At the DFT-PBEsol level, a neutral Hf-on-Al antisite in Hf3Rh2NiInAl2 [Cm] (27-atom cell) shows a DOS near E$_{F}$ (about ±0.4 eV) of 0.508 states/eV per atom.